Within r²SCAN, a (1 0 0)-oriented surface of Rh2Cu5 in C2/c, No. 15 (11.4-Å-thick slab) is found to have a vacuum work function of 4.5 eV.
A (11-20)-oriented surface of Cr4InAlC2 in P-6m2, No. 187 (4.3-Å-thick slab) was studied in LDA, where its vacuum work function equals 4.2 eV.
Within LDA, a (10-10)-oriented surface of CuGe in P63/mmc, No. 194 (13.1-Å-thick slab) is found to have a vacuum work function of 4.6 eV.
Within LDA, a (11-20)-oriented surface of ScSnO2 in R-3m, No. 166 (9.6-Å-thick slab) is found to have a vacuum work function of 3.7 eV.
A (10-10)-oriented surface of PdNiGe in P-62m, No. 189 (5.4-Å-thick slab) was studied in PBEsol, where its vacuum work function equals 4.7 eV.
A (1 0 0)-oriented surface of SrScIn in P4/nmm, No. 129 (4.9-Å-thick slab) was studied in PBEsol, where its vacuum work function equals 2.5 eV.
Within r2SCAN+SOC, a (1 0 0)-oriented surface of CaZn2GaAl in I-4m2, No. 119 (6.1-Å-thick slab) is found to have a vacuum work function of 3.8 eV.
Within rev-vdW-DF2, a (1 0 0)-oriented surface of Ga4P3Sb in I-42m, No. 121 (5.6-Å-thick slab) (remark: doubtful: the cells may differ in a second way, such as a distortion that only some of them made, so their differences needn't come from the stated change) is found to have a vacuum work function of 5.1 eV.